First-principles data

Si at the Σ = 9 (114)[1-10] symmetric tilt grain boundary in fcc Cu (0.92 solute atoms per nm²) was studied in DFT-PBEsol (remark: the same calculation in r2SCAN missed its lab check; a lower structure may exist), where its min. E<sub>seg</sub>, E(most stable segregation site) − E(most stable site in bulk Cu) equals -0.12 eV. Within DFT (r2SCAN), Mg diffusion along the coincidence interface of Cu(111) with Ti-terminated TiN(111) (matched at 4:3 surface cells, rotated by 30°, TiN strained by -2.4% and -2.4%) (remark: this method missed its lab check; an idealized interface) is found to have a segregation energy from the energetically most favorable site in bulk copper (negative if exothermic) of -0.01 eV. Zr diffusion along the coincidence interface of Cu(111) with β-Si<sub>3</sub>N<sub>4</sub>(0001) (matched at 9:1 surface cells, rotated by 0°, Si3N4 strained by -0.3% and -0.3%) was studied in DFT-PBEsol (remark: the same calculation in r2SCAN missed its lab check; an idealized interface; may depend on the cell's width), where its segregation energy from the energetically most favorable site in bulk copper (negative if exothermic) equals -1.54 eV. F diffusion along the coincidence interface of Cu(111) with Si-terminated 3C-SiC(111) (matched at 13:9 surface cells, rotated by 13.9°, SiC strained by -1.4% and -1.4%) was studied in DFT (r2SCAN) (remark: this method missed its lab check; an idealized interface), where its segregation energy from the energetically most favorable site in bulk copper (negative if exothermic) equals -2.40 eV.